Calculated properties

1. orthorhombic dihafnium nitride(101) (Pnnm, orthorhombic): r2SCAN surface energy 2.4 J/m2
2. monoclinic BaMg11Au(010) (C2/m, monoclinic): r2SCAN surface energy 0.8 J/m2
3. rhombohedral K2Sn2O3(0001) (R-3m, rhombohedral): r2SCAN+rVV10 (remark: may be polar) surface energy 0.6 J/m2
4. monoclinic Fe2Pd5(221) (C2/c, monoclinic): r2SCAN surface energy 1.7 J/m2
5. Cr3Si-type V3As(321): r2SCAN surface energy 2.4 J/m2
6. tetragonal BiAlTeCl4(110) (I-4, tetragonal): r2SCAN+rVV10 surface energy 0.2 J/m2
7. orthorhombic MgCrB4(110) (Pbam, orthorhombic): PBEsol surface energy 2.8 J/m2
8. LiClO4 (Cmcm), (112) surface: r2SCAN+rVV10 surface energy 0.3 J/m2
9. orthorhombic CaBi2(041) (Cmcm, orthorhombic): r2SCAN+rVV10 surface energy 0.6 J/m2
10. hexagonal TbGa3(10-10) (P63/mmc, hexagonal): r2SCAN surface energy 1.0 J/m2
11. rhombohedral Nb3Mo3AlSn(3-2-12) (R3, rhombohedral): r2SCAN+rVV10 surface energy 2.8 J/m2
12. orthorhombic Cs2Te5(131) (Cmcm, orthorhombic): r2SCAN surface energy 0.2 J/m2